DFT results

[r2SCANh] 8H-ZnS [P63mc]: calculated Eg (direct) = 3.39 eV, density ρ = 4.13 g cm⁻³, decomposition energy ΔEd (compound minus competing phases) = -619 meV/atom; vs lab value: band gap 3.83 eV (8H); ZnS (α, P63mc): density 3.98 g/cm³ (300 K)
[DFT-r2SCAN] Sr₂InNbO₆ [P2₁/c, #14]: calculated Eg (direct) = 4.37 eV
[DFT-HSE06] K2Zn3SiAs4 [Ibam]: calculated Eg (direct) = 1.14 eV
[HSEsol] SrZn₂O₃ [Cmc2₁, #36]: calculated Eg (direct) = 3.29 eV, calculated energy gap including spin-orbit interaction = 3.28 eV, density ρ = 5.33 g cm⁻³, decomposition energy ΔEd (compound minus competing phases) = 20 meV/atom
[DFT-HSE06] Dy₃CrO₆ [R3̄, #148] (remark: 4f levels left out): calculated Eg (direct) = 5.03 eV, calculated energy gap including spin-orbit interaction = 4.79 eV
[DFT-HSE06] BaCdGeTe4 [Ama2]: calculated Eg (direct) = 1.24 eV
[DFT-HSE06] Ba₂Cu₂S₃ [C2/m, #12]: calculated Eg (direct) = 2.13 eV, calculated energy gap including spin-orbit interaction = 1.74 eV, density ρ = 4.51 g cm⁻³, decomposition energy ΔEd (compound minus competing phases) = 50 meV/atom
[DFT-HSE06] Sc₂TeSe₂ [Immm, #71]: calculated Eg (direct) = 2.11 eV, density ρ = 4.62 g cm⁻³, decomposition energy ΔEd (compound minus competing phases) = 34 meV/atom
[r2SCAN+rVV10] Be2Si2As3P [C2]: calculated Eg (direct) = 1.27 eV
[DFT-HSE06] OsSi₂ [Cmce, #64]: calculated Eg (direct) = 1.56 eV, calculated energy gap including spin-orbit interaction = 1.40 eV; vs lab value: band gap 1.4 eV (approximate, from intrinsic conduction, high-temperature resistivity)
[DFT-HSE06] grattarolaite (Fe₃O₃(PO₄)): calculated Eg (direct) = 3.85 eV
[HSEsol] Sc₂GeTe₄ [C2/m, #12]: calculated Eg (direct) = 1.40 eV, density ρ = 5.57 g cm⁻³, decomposition energy ΔEd (compound minus competing phases) = 41 meV/atom
[DFT-HSE06] MgCdSe2 [Pna21]: calculated Eg (direct) = 2.60 eV
[DFT-HSE06] SrGa₄O₇ [C2/c, #15]: calculated Eg (direct) = 4.41 eV
[HSE06+D3] Sr(OH)Cl [P6₃mc, #186]: calculated Eg (direct) = 6.73 eV, density ρ = 3.24 g cm⁻³, decomposition energy ΔEd (compound minus competing phases) = -46 meV/atom
[DFT-HSE06] perovskite SrCeO₃: calculated Eg (direct) = 4.22 eV
[DFT-HSE06] CuHg₂AlTe₄ [Pmn2₁, #31]: calculated Eg (direct) = 1.01 eV, calculated energy gap including spin-orbit interaction = 0.77 eV
[DFT-HSE06] MgZrO₃ [R3c, #161]: calculated Eg (direct) = 6.47 eV
[DFT-HSE06] Ag₃Hg₂In₃Te₈ [P4̄, #81]: calculated Eg (direct) = 0.69 eV
[DFT-HSE06] GdV2O4 [Pnma]: calculated Eg (direct) = 0.80 eV
[DFT-HSE06] Ba₃AlSbO₇ [I4mm, #107]: calculated Eg (direct) = 3.39 eV, density ρ = 6.37 g cm⁻³, decomposition energy ΔEd (compound minus competing phases) = 76 meV/atom
[DFT-HSE06] Ag₂HgGeSe₄ [I4̄2m, #121]: calculated Eg (direct) = 0.49 eV
[DFT-HSE06] Ba₄Ta₂O₉ [P3̄c1, #165]: calculated Eg (direct) = 5.33 eV
[DFT-HSE06] BiAlTeCl4 [I-4]: calculated Eg (direct) = 2.88 eV, calculated energy gap including spin-orbit interaction = 1.41 eV